Simulation summary

Q: What does PBEsol give for rhombohedral Cs4BeAs2 (space group R-3m)?
A: The direction-averaged hole mass mh (harmonic mean) is 1.059 mₑ, the Hill shear modulus is 6.43 GPa, the VRH-averaged elastic modulus E is 16.76 GPa, the C11 is 24.10 GPa and the C12 is 11.29 GPa.

Q: What does SCAN+rVV10 give for CsCa4As3 (space group P4/mmm)?
A: The direction-averaged hole mass mh (harmonic mean) is 0.450 mₑ.

Task: estimate the r2SCAN result for tetragonal GaAl4As2Sb3 (space group I-4m2).
Answer: direction-averaged hole mass mh (harmonic mean) 0.201 mₑ, Hill shear modulus 36.41 GPa, VRH-averaged elastic modulus E 91.32 GPa, C11 117.2 GPa and C12 23.71 GPa

Q: What does LDA give for TiAsPS6 (space group R3)?
A: The direction-averaged hole mass mh (harmonic mean) is 1.116 mₑ.

Q: What does AM05 give for rhombohedral MgGa2SnO6 (space group R3)?
A: The direction-averaged hole mass mh (harmonic mean) is 1.655 mₑ.

Q: What does r2SCAN give for monoclinic Ba2SrPbTe3S (space group Pm) (remark: doubtful)?
A: The direction-averaged hole mass mh (harmonic mean) is 0.649 mₑ.

Q: What does PBEsol give for tetragonal Sn2ClF5 (space group I4mm)?
A: The direction-averaged hole mass mh (harmonic mean) is 0.916 mₑ.

Q: What does PBEsol give for monoclinic AgBS2 (space group P21)?
A: The direction-averaged hole mass mh (harmonic mean) is 1.274 mₑ, the Hill shear modulus is 20.48 GPa, the VRH-averaged elastic modulus E is 53.38 GPa, the Poisson's ratio from the Hill-averaged bulk and shear moduli is 0.303 and the longitudinal wave velocity of the polycrystalline aggregate is 4.123 km s⁻¹.

Q: What does TASK give for LuAlNb2O8 (space group Cm) (remark: doubtful)?
A: The direction-averaged hole mass mh (harmonic mean) is 5.683 mₑ.

Q: What does r2SCAN give for rhombohedral Hg2Zn3S3Se2 (space group R3m)?
A: The direction-averaged hole mass mh (harmonic mean) is 0.200 mₑ.

Task: estimate the PBEsol result for MgAg2GeO4 (space group I-4) (remark: doubtful: the gap is so narrow that the bands may be inverted).
Answer: direction-averaged hole mass mh (harmonic mean) 2.544 mₑ

Q: What does LDA give for MgHgZn2O4 (space group Pmm2) (remark: doubtful: the gap is so narrow that the bands may be inverted)?
A: The direction-averaged hole mass mh (harmonic mean) is 1.686 mₑ.

Task: estimate the TASK result for tetragonal LuScCu2O2Se2 (space group P4mm) (remark: doubtful).
Answer: direction-averaged hole mass mh (harmonic mean) 0.763 mₑ

Task: estimate the r2SCAN+D3(BJ) result for Na2TeI6 (space group P-31m) (remark: doubtful).
Answer: direction-averaged hole mass mh (harmonic mean) 2.059 mₑ

Task: estimate the vdW-DF result for ZnIn2SiO6 (space group R-3) (remark: doubtful).
Answer: direction-averaged hole mass mh (harmonic mean) 1.637 mₑ

Q: What does AM05 give for orthorhombic Al2NP (space group Pmn21) (remark: doubtful: the gap is so narrow that the bands may be inverted)?
A: The direction-averaged hole mass mh (harmonic mean) is 0.344 mₑ.